Computed values

cubic PdIrBa2O6 in Fm-3m by DFT (r2SCAN) -> energy of formation -1.7 eV per atom
rhombohedral ZnBa3S4 in R-3c by MACE-MPA-0 (machine-learned potential) -> energy of formation -1.7 eV per atom
tetragonal SnInTe2 in P4/mmm by mBEEF -> energy of formation -0.3 eV per atom
triclinic NiRhVTa5 in P1, P1 atomic arrangement with 58% mixed pairs by r2SCAN+rVV10 (remark: doubtful: it includes the strain energy of another functional's geometry) -> energy of formation -0.2 eV per atom
BeZnPb2As4 in Ama2 by DFT-PBEsol -> energy of formation 0.0 eV per atom
HfZr2Pd4Ge2Si2 in Immm by SOGGA -> energy of formation -0.9 eV per atom
tetragonal GaFeTi in I4mm by DFT-PBEsol -> energy of formation -0.4 eV per atom
trigonal AlAu6La2 in P-3m1 by hybrid DFT (HSE06) -> energy of formation -0.7 eV per atom
orthorhombic AgCo4Rh3 in Pmm2 by SevenNet-0 (machine-learned potential) -> energy of formation 0.2 eV per atom
tetragonal GaNi2Cr in P4/mmm by RPA@PBEsol (remark: doubtful: it includes the strain energy of another functional's geometry) -> energy of formation -0.2 eV per atom
α-PbO2 in Pbcn by hybrid DFT (HSE06) (remark: doubtful: it includes the strain energy of another functional's geometry) -> energy of formation -0.8 eV per atom [measured: formation enthalpy = -265.8 kJ/mol (α, 298 K)]
tetragonal MgCd2S3 in I4/mmm by vdW-DF-C09 (remark: doubtful: it includes the strain energy of another functional's geometry) -> energy of formation -1.0 eV per atom
monoclinic Hg4SnZnS2Se4 in Cm by hybrid DFT (HSE06) -> energy of formation -0.3 eV per atom
orthorhombic Bi2Al6Ti15As in Fmmm by PET-MAD-S 1.6 (machine-learned potential) -> energy of formation -0.3 eV per atom
orthorhombic RuF2Br2 in Cmmm by RPA@r2SCAN (remark: not the ground state; doubtful: it includes the strain energy of another functional's geometry) -> energy of formation -1.0 eV per atom
tetragonal MoNb4Si3 in I4/mcm by DFT (r2SCAN) -> energy of formation -0.7 eV per atom
tetragonal Al2NiRhFe2Ti2 in P-4m2 by DFT-PBEsol -> energy of formation -0.7 eV per atom
orthorhombic OsMn4Ge in Cmmm by MACE-MPA-0 (machine-learned potential) -> energy of formation 0.0 eV per atom
hexagonal Ni3ScB2 in P6/mmm by vdW-DF2 -> energy of formation -0.4 eV per atom
hexagonal ZrMgS2 in P63/mmc by SCAN -> energy of formation -1.7 eV per atom
tetragonal silver bismuth sulfide in P4mm by DFT-PBEsol -> energy of formation -0.2 eV per atom [measured: AgBiS2 (phase not stated): formation enthalpy = -118.6 kJ/mol (298 K, EMF)]
orthorhombic CdAlPt4Ca4 in Pmmm by AM05 (remark: doubtful: it includes the strain energy of another functional's geometry) -> energy of formation -0.8 eV per atom
RhNi2Cu2Al5 in P4mm by DFT (r2SCAN) -> energy of formation -0.6 eV per atom
trigonal Pt3SnHfSe10 in P3m1 by rVV10 -> energy of formation -0.5 eV per atom
orthorhombic CrNb3N3 in Immm by WC (remark: doubtful: it includes the strain energy of another functional's geometry) -> energy of formation -1.1 eV per atom
Pb3SnBeTe5 in R3m by DFT-PBEsol -> energy of formation -0.2 eV per atom
tetragonal AlNi2AgTe4 in I-42m by DFT-PBEsol -> energy of formation -0.1 eV per atom
MgHgSe2 in R3m by PET-MAD-S 1.6 (machine-learned potential) -> energy of formation -0.9 eV per atom
Ru4CuNi in P3m1 by DFT-PBEsol -> energy of formation 0.2 eV per atom
trigonal PtHf4Se6Te4 in P3m1 by r2SCAN+rVV10 -> energy of formation -1.1 eV per atom
monoclinic CsIBr in Cm, Cm atomic arrangement with 25% mixed pairs by MACE-MPA-0 (machine-learned potential) -> energy of formation -1.3 eV per atom
tetragonal Zr2GeAs3 in P-4m2 by SG4 -> energy of formation -0.9 eV per atom